Simulation summary

We ran HISS on the (100) face of calcium manganese antimonide (CaMnSb2) (P4/nmm) (4.3 Å thick film) (remark: not the ground state; doubtful: it includes the strain energy of another functional's geometry) and found that its specific surface energy is 0.47 J/m2. When the (010) face of HfPd8Al2 intermetallic (Immm) (10.3 Å thick film) is calculated with r2SCAN, the specific surface energy is 1.93 J/m2. We ran HSE06 on the (10-11) face of titanium carbide (Ti4C) (R-3m) (7.7 Å thick film) (remark: doubtful: it includes the strain energy of another functional's geometry) and found that its specific surface energy is 2.30 J/m2. When the (11-20) face of Cu3Al4 intermetallic (R3m) (4.1 Å thick film) is calculated with r2SCAN (remark: doubtful: the cells may differ in a second way, such as a distortion that only some of them made, so their differences needn't come from the stated change), the specific surface energy is 1.24 J/m2. When the (010) face of Ti3CN2 (Cmcm) (12.7 Å thick film) is calculated with MACE-MPA-0 (machine-learned potential), the specific surface energy is 1.97 J/m2. When the (010) face of zirconium zinc silicide (Zr2ZnSi) (Amm2) (5.7 Å thick film) is calculated with PET-OMat-S (machine-learned potential), the specific surface energy is 1.96 J/m2. We ran PBEsol on the (001) face of Cs2IrOCl5 (Cmcm) (12.9 Å thick film) and found that its specific surface energy is 0.08 J/m2. We ran MACE-MPA-0 (machine-learned potential) on the (11-20) face of tantalum tin selenide (TaSnSe2) (P-6m2) (10.2 Å thick film) and found that its specific surface energy is 0.66 J/m2. We ran r2SCAN on the (100) face of MgPtIn intermetallic (I4mm) (8.7 Å thick film) and found that its specific surface energy is 1.22 J/m2. We ran PBEsol on the (110) face of MgPtAgGa intermetallic (F-43m) (8.9 Å thick film) and found that its specific surface energy is 0.97 J/m2. When the (001) face of SrCa4Ag2 intermetallic (P21/m) (8.2 Å thick film) is calculated with r²SCAN+SOC, the specific surface energy is 0.54 J/m2. When the (001) face of lead tin selenide (PbSnSe2) (Cmmm) (15.1 Å thick film) is calculated with HISS (remark: doubtful: it includes the strain energy of another functional's geometry), the specific surface energy is 0.18 J/m2. We ran PBEsol on the (100) surface of YFe4Si2 (P42/mnm) (10.5 Å film) and found that its specific surface energy is 2.39 J/m2. We ran r2SCAN on the (010) face of Ag2SiTe3 (Imm2) (19.4 Å thick film) and found that its specific surface energy is 0.19 J/m2. We ran r2SCAN on the (010) face of FeCoPt2 intermetallic (Cm) (8.0 Å thick film) (remark: doubtful: it includes the strain energy of another functional's geometry) and found that its specific surface energy is 2.12 J/m2. When the (110) face of Pd3Ni2 intermetallic (C2/c) (8.2 Å thick film) is calculated with HSE06 (remark: doubtful: it includes the strain energy of another functional's geometry), the specific surface energy is 1.46 J/m2. We ran AM05 on the (001) face of CoPd2 intermetallic (Immm) (12.1 Å thick film) (remark: doubtful: it includes the strain energy of another functional's geometry) and found that its specific surface energy is 2.12 J/m2. When the (10-10) face of Ca3PdIn3Sn2 intermetallic (P-62m) (13.1 Å thick film) is calculated with PBEsol, the specific surface energy is 0.81 J/m2. We ran PET-OMAD-S (machine-learned potential) on the (110) face of MgW4Ir5 intermetallic (P4/mmm) (5.9 Å thick film) and found that its specific surface energy is 3.23 J/m2. When the (010) face of cadmium mercury selenide (CdHgSe2) (Cm) (6.5 Å thick film) is calculated with r2SCAN, the specific surface energy is 0.30 J/m2. When the (100) face of GeSc2Te4 (I-4m2) (11.6 Å thick film) is calculated with PBEsol, the specific surface energy is 0.30 J/m2. We ran PBEsol on the (101) face of cobalt silicide (Co3Si) (I4/mcm) (6.0 Å thick film) and found that its specific surface energy is 2.28 J/m2. When the (010) face of BaCaZn intermetallic (C2/m) (4.4 Å thick film) is calculated with HSE06 (remark: doubtful: it includes the strain energy of another functional's geometry), the specific surface energy is 0.44 J/m2. When the (100) face of Mn2Ga5 intermetallic (P4/mbm) (4.3 Å thick film) is calculated with BEEF-vdW (remark: doubtful: it includes the strain energy of another functional's geometry), the specific surface energy is 1.12 J/m2. When the (11-20) surface of BaLaNi2As2 (P-3m1) (4.1 Å film) is calculated with HSEsol (remark: doubtful: it includes the strain energy of another functional's geometry), the specific surface energy is 1.08 J/m2. When the (100) face of MgLaCuGa2 intermetallic (I-4m2) (6.4 Å thick film) is calculated with r²SCAN+SOC (remark: doubtful: it includes the strain energy of another functional's geometry), the specific surface energy is 1.25 J/m2. When the (010) surface of CsCNSe (Pnma) (9.5 Å film) is calculated with PET-MAD-S 1.6 (machine-learned potential), the specific surface energy is 0.12 J/m2. When the (100) face of indium gold antimonide (InAu2Sb) (Pmmn) (4.3 Å thick film) is calculated with LDA (remark: doubtful: it includes the strain energy of another functional's geometry), the specific surface energy is 0.97 J/m2. We ran PET-MAD-S 1.6 (machine-learned potential) on the (010) face of V5Ir intermetallic (Cmmm) (6.2 Å thick film) and found that its specific surface energy is 3.26 J/m2. We ran LDA on the (010) face of manganese iron germanide (MnFeGe) (Pmmn) (3.8 Å thick film) (remark: doubtful: it includes the strain energy of another functional's geometry) and found that its specific surface energy is 2.31 J/m2. We ran SevenNet-0+D3(BJ) (machine-learned potential) on the (001) surface of CsHS2O7 (P-1) (8.6 Å film) and found that its specific surface energy is 0.21 J/m2. We ran r²SCAN+D3(BJ)-ATM on the (001) face of KInGe2O6 (C2/c) (10.9 Å thick film) and found that its specific surface energy is 1.18 J/m2.